Task: estimate the PET-MAD-S 1.6 (machine-learned potential) result for Ge₃PbSiSn₇ [P3m1].
Answer: polycrystalline shear modulus in the Voigt-Reuss-Hill approximation 22.41 GPa, Young's modulus (Voigt–Reuss–Hill average) 57.91 GPa, second-order elastic constant C11 80.29 GPa, second-order elastic constant C12 32.03 GPa, second-order elastic constant C13 27.04 GPa and second-order elastic constant C33 84.95 GPa

Q: What does AK13 give for Hf3Si5C8 [P3m1] (on the lattice of Ti3Si5C8)?
A: The theoretical band gap Eg is 1.05 eV.

Q: What does r²SCAN give for AlAs₃Ga₄P₂ [R3m] (+3% (0001) biaxial strain) (remark: without LO-TO splitting)?
A: The ω_max(Γ) is 398 cm⁻¹.

Q: What does LDA give for Pb3GeSe4 [R-3m] (remark: doubtful: it includes the strain energy of another functional's geometry)?
A: The formation enthalpy is -0.50 eV per atom.